Calculated properties

Calculations on the gas-phase reaction TiBr2 → TiBr + Br with a collision-limit estimate on ωB97M(2)//PBE0-D3(BJ) (remark: not checked against measurements) yield an upper bound on log10(k∞/s⁻¹) at 200 °C of -31.5, an upper bound on log10(k∞/s⁻¹) at 300 °C of -23.1 and an upper bound on log10(k∞/s⁻¹) at 400 °C of -17.3. With r2SCAN+rVV10, we obtain for B substituting for Si at the coincidence interface of C54 TiSi2(001) with two sheets of graphene (substituting for Si 2.3 Å from the interface plane, one solute atom per 0.59 nm², matched at 1:4 surface cells, rotated by 0.1°, graphene strained by -2.8% and -3.4%, with a the shortest axis and c the longest) (remark: not checked against measurements; an idealized interface, with no sites tried inside the graphene; the solute relaxes over 1 Å off that site) an energy change on moving the solute from a substitutional site in bulk TiSi₂ to the segregation site of -0.45 eV. With r2SCAN-D4//ωB97X-D3(BJ), we obtain for the process AsCl(g) + e⁻ → As⁺(g) + Cl(g) + 2e⁻ (remark: not checked against measurements; an atom's spin-orbit lowering may be too small) a 0 K thermochemical threshold energy of 13.26 eV. Calculations on a Ga atom (neighbours O at 1.82, 1.87 and 1.91 Å; H at 1.57 Å; nearest metal In at 2.91 Å; 1.57 Å from the defect) at interstitial H (charge -1; as H on metal; nearest metals Ga at 1.6 Å, In at 2.1 Å, In at 2.7 Å, Zn at 3.3 Å and In at 3.4 Å) in amorphous InGaZnO4 with HSE06 ΔSCF on r2SCAN geometries (remark: not checked against measurements; a learned potential made the glass; usually not the lowest form at this charge; without the cell's charged background, about 0.2 eV higher per unit of positive charge) yield a Ga 2p binding energy relative to the average for gallium in the defect-free film of -0.38 eV. With r2SCAN on HSE06 geometries, we obtain for Al on Hf's site in HfZrO4 [Pc] (polar orthorhombic phase, Hf and Zr in alternate (001) planes, charge +1, spin 1, about C1 symmetry, nucleus: Zr with 7 O at 2.04 to 2.29 Å, 3.8 Å from the atom with the most spin) (remark: a lower, rearranged state exists) a C_Q(⁹¹Zr) of -15.7 MHz and a Voronoi spin population of the atom of -0.008 electrons. With transition-state theory on HSE06-D3(BJ)//r2SCAN+rVV10, we obtain for RuO4 adsorbed on a full inhibitor layer of (dimethylamino)trimethylsilane (bound by SiMe3(NMe2) + H* → SiC3H9* + C2H7N; 2.8 per nm²), less one molecule per cell, on amorphous SiO₂ film surface with an areal OH density of 4.1/nm² (1.45 nm² supercell) (remark: not checked against measurements; one patch of a glass that a learned potential made; the slab has a lower form; with estimated vibrations) a molecular desorption activation energy from the local Arrhenius slope at 250 °C of 0.41 eV, a log10[k_des,mol (s⁻¹)] at 150 °C of 10.5, a log10[k_des,mol (s⁻¹)] at 250 °C of 11.5 and a log10[k_des,mol (s⁻¹)] at 350 °C of 12.1. With transition-state theory on r2SCAN+rVV10, we obtain for a single Sn atom adsorbed on clean TiN(100) (remark: this method missed its lab check on barriers; the program warned about an electronic state) an adatom hop rate per path along the easy diffusion direction at 25 °C of 0.082 s⁻¹, an adatom hop rate per path along the easy diffusion direction at 100 °C of 38 s⁻¹, an adatom hop rate per path along the easy diffusion direction at 250 °C of 42000 s⁻¹ and an adatom hop rate per path along the easy diffusion direction at 400 °C of 2.1e+06 s⁻¹. Calculations on monoclinic (P21/c) ZrO2 with Y on 12.5% of the cation sites and compensating vacancies on 3.12% of the O sites, with the dopants filling adjacent cation planes in turn, normal to the polar phase's a axis (supercell of Zr₂₈Y₄O₆₂, σ_ij = 0 for all components) with DFT-PBEsol yield a shortest lattice parameter of the pseudocubic cell of 5.178 angstrom, a length of the middle pseudocubic axis of 5.216 angstrom and a longest edge of the pseudocubic cell of 5.333 angstrom. With scalar-relativistic r2SCAN, we obtain for the Nb + Ir system (two neutral atoms in free space) (pair energy minus the sum of the isolated-atom energies, lowest state found) (remark: not checked against measurements; lacks spin-orbit coupling, which matters here) an interaction energy at a separation of 1.8 Å of -2.962 eV and an interaction energy at a separation of 2 Å of -5.042 eV. Calculations on the gas-phase dissociative ionization e⁻ + Fe(dmbd)(CO)2 → Fe(CO)2 + dmbd⁺ + 2 e⁻ (dmbd: 2,3-dimethylbutadiene) with r2SCAN-D4//ωB97X-D3(BJ) (remark: not checked against measurements; a ground state's spin is unsure) yield a 0 K thermochemical threshold energy of 10.83 eV. Calculations on the gas-phase ligand exchange TiI4 + SiH3N(CH3)2 → Ti(N(CH3)2)I3 + SiH3I with transition-state theory with Eckart tunneling on ωB97M-V//ωB97X-D3(BJ) (remark: not checked against measurements) yield a log₁₀[k_∞(100 °C)/(cm³ molec⁻¹ s⁻¹)] of -23.7, a log₁₀[k_∞(200 °C)/(cm³ molec⁻¹ s⁻¹)] of -22.0, a log₁₀[k_∞(300 °C)/(cm³ molec⁻¹ s⁻¹)] of -20.8 and a log₁₀[k_∞(400 °C)/(cm³ molec⁻¹ s⁻¹)] of -20.0. Calculations on Cu segregated at the Σ5 (210)[001] symmetric tilt grain boundary in fcc Rh (replacing the least crowded rhodium atom, one solute atom for every 0.81 nm²) with DFT-r2SCAN (remark: this method missed its lab check) yield a ΔE_seg (bulk Rh substitutional reference, negative = exothermic segregation) of -0.05 eV. Calculations on an O atom (bonded to 1 In and 2 Ga; 3.30 Å from the defect) at an O vacancy (charge 0; the missing O was bonded to 3 In and 1 Ga; nearest metals Ga at 1.6 Å, In at 1.8 Å, In at 2.4 Å, In at 2.7 Å and In at 3.4 Å) in amorphous InGaZnO_x (In/Ga/Zn molar ratio 3/1/1) with DFT-r2SCAN (remark: such values missed their lab check; a learned potential made the glass) yield a NQCC C_Q for ¹⁷O of 5.57 MHz and an asymmetry parameter η of the electric field gradient tensor of 0.33. Calculations on the surface reaction CCN_ads → CN_ads + C_ads over Ru(0001) with r2SCAN+rVV10//rev-vdW-DF2 (remark: not checked against measurements) yield a ΔE_r (each adsorbed species calculated separately) of -0.97 eV. Calculations on the Fᵢ defect in monoclinic HfO₂ [P2₁/c] (spin-polarized, total moment 1 μB at charge state 0 and 0 μB at charge state -1, not the lowest-energy structure but a metastable one at charge state 0) with DD-r2SCAN (remark: the host also self-traps holes; such values missed their lab check) yield an E_em for hole capture at q = -1 (vertical, if radiative) of 0.24 eV and a Franck-Condon photoionization energy for hole release from charge 0 of 3.44 eV. With rev-vdW-DF2, we obtain for incoming H atom adsorbed on Mo(110) with 6.2 Br per nm² already on the surface (surface cell area 1.12 nm²) a d_min(H–Mo), adsorbate H to surface Mo of 1.91 angstrom. Calculations on SiHCl(ads) → SiCl(ads) + H(ads) on CoSi(100) with mixed Co/Si termination with harmonic transition-state theory on optB88-vdW//rev-vdW-DF2 (remark: the same calculation in rev-vdW-DF2 missed its lab check on barriers) yield a log10 of the forward rate constant in s⁻¹ at 200 °C of 10.7, a log10 of the forward rate constant in s⁻¹ at 300 °C of 11.2, a log10 of the forward rate constant in s⁻¹ at 400 °C of 11.5 and a common logarithm of the rate constant of the back reaction in s⁻¹ per site, at 300 °C and unit coverages of 11.4. Calculations on the (v_O + Hᵢ) complex in hexagonal GeO₂ (charge 0, spin 1/2, about C1 symmetry, nucleus: Ge with 3 O at 1.79 to 1.81 Å, with the most spin) with DFT-HSE06 (remark: this charge is never the stable one; the isotropic part lacks core polarization) yield an isotropic ⁷³Ge hyperfine constant of -679 MHz and a ⁷³Ge axial hyperfine parameter b (defined by A∥ = a + 2b) of -12.6 MHz. With transition-state theory on optB88-vdW//r2SCAN+rVV10, we obtain for bis(ethylcyclopentadienyl)ruthenium adsorbed on a full inhibitor layer of acetic acid (bound by AcOH + OH* → C2H3O2* + H2O; 5.4 per nm²), less one molecule per cell, on amorphous Al2O3 with 7.2 OH per nm² (1.11 nm² cell, gas at 10 Pa) (remark: not checked against measurements; one patch of a glass that a learned potential made; the reference layer relaxed to a lower form; the slab has a lower form; with estimated vibrations) a lg θ_eq for molecular adsorption at 250 °C, with no reactions considered of -4.0. Calculations on Li2MgIn [Fm-3m] with RPBE (remark: not checked against measurements) yield a ρλ at constant λ of 11.6 ×10⁻¹⁶ Ω m². Calculations on the reaction [C4H12NSi]H* + HfCl4 → [C4H12NSi]HfCl3* + HCl at a full inhibitor layer of bis(dimethylamino)dimethylsilane (bound by SiMe2(NMe2)2 + 2 H* → SiC4H13N* + C2H7N; 2.0 per nm²) on a-WO₃ surface (4.1 OH nm⁻²) representing the native oxide of tungsten (1.46 nm² supercell) with rev-vdW-DF2//r2SCAN+rVV10 (remark: not checked against measurements; from a constrained structure, not a true saddle; one patch of a glass that a learned potential made; other bonds change too; the products lie above the transition state; the reference layer relaxed to a lower form) yield a transition-state energy relative to the separated reactants of -0.15 eV. Calculations on tetrakis(dimethylamido)hafnium adsorbed on a full inhibitor layer of butylphosphonic acid (bound by BuPO3H2 + OH* → PC4H10O3* + H2O; 4.7 per nm²) on amorphous Ta₂O₅ film surface with an areal OH density of 4.7/nm² (1.27 nm² supercell) with r2SCAN+rVV10 (remark: not checked against measurements; one patch of a glass that a learned potential made; the slab has a lower form) yield an adsorption energy for molecular (undissociated) adsorption, negative if favorable of -0.72 eV. Calculations on a Zn atom (neighbours O at 1.96, 1.96, 1.99 and 2.07 Å; nearest metal Ga at 3.00 Å; 4.67 Å from the defect) at an O vacancy (charge +1; the missing O was bonded to 1 In and 2 Ga; nearest metals Ga at 1.8 Å, Ga at 2.3 Å, In at 3.3 Å, In at 3.3 Å and Ga at 3.5 Å) in amorphous InGaZnO_x (In/Ga/Zn molar ratio 1/2/1) with HSE06 on r2SCAN geometries (remark: not checked against measurements; a learned potential made the glass; the isotropic part lacks core polarization; this form is never the stable one in HSE06) yield an isotropic ⁶⁷Zn hyperfine coupling constant of 20.9 MHz, a principal value of A(⁶⁷Zn) with the smallest magnitude of 20.1 MHz, a ⁶⁷Zn hyperfine coupling A_yy (intermediate-magnitude principal value) of 20.3 MHz and a ⁶⁷Zn hyperfine principal value (largest in magnitude) of 22.2 MHz. Calculations on the gas-phase dissociative electron attachment e⁻ + MgCl(NEt2) → MgCl⁻ + NEt2 with r2SCAN-D4//ωB97X-D3(BJ) (remark: not checked against measurements) yield a 0 K thermochemical threshold energy of 1.37 eV.